{"formula": "scandium monotelluride (ScTe)", "sg": "P4/nmm", "xc": "DFT-HSE06", "density of states within about 0.2 eV of the Fermi energy [states/eV per atom]": 0.550, "average Fermi velocity [10⁵ m/s]": 4.124}
{"formula": "Mg2PbH6", "sg": "P4/mmm", "xc": "DFT-PBEsol", "calculated minimum direct band gap [eV]": 2.679}
{"formula": "ordered TaGe0.5Si1.5", "sg": "C2", "xc": "MACE-MPA-0 (machine-learned potential)", "compression modulus [GPa]": 216}
{"formula": "Zn2PdHf", "sg": "F-43m", "xc": "DFT-HSE06", "compression modulus [GPa]": 132}
{"formula": "NaLi2Bi", "sg": "R3m", "xc": "DFT-PBEsol", "Voigt–Reuss–Hill shear modulus [GPa]": 12.21, "Young's modulus (Voigt–Reuss–Hill average) [GPa]": 29.26, "elastic stiffness coefficient c11 [GPa]": 58.45, "elastic stiffness coefficient c12 [GPa]": 10.79, "elastic stiffness coefficient c13 [GPa]": 3.22, "elastic stiffness coefficient c33 [GPa]": 18.37}
{"formula": "ZrTe2Se", "sg": "P21/m", "xc": "DFT (LDA)", "density of states within about 0.4 eV of the Fermi energy [states/eV per atom]": 0.237}
{"formula": "AuSr2As", "sg": "R-3m", "case": "in the Sr2AuP lattice", "xc": "DFT-r2SCAN", "calculated minimum direct band gap [eV]": 0.461}
{"formula": "SO2", "sg": "P21", "xc": "HSE06+D3", "frequency of the lowest Γ-point optical mode (negative values denote imaginary frequencies) [cm^-1]": 52.51}
{"formula": "NbWSi2", "sg": "P4mm", "xc": "AM05", "formation energy from the elements [eV/atom]": -0.4}
{"formula": "SnZnCu2SeTe3", "sg": "Cm", "xc": "optB88-vdW", "remark": "doubtful: it includes the strain energy of another functional's geometry", "formation energy from the elements [eV/atom]": -0.2}
{"formula": "HfSi3C4", "sg": "Amm2", "xc": "GFN1-xTB (tight binding)", "compression modulus [GPa]": 167}
{"formula": "black orthorhombic cesium lead iodide", "case": "-2.4% strain along [100], no Poisson relaxation", "xc": "r2SCAN0", "calculated energy gap [eV]": 4.1}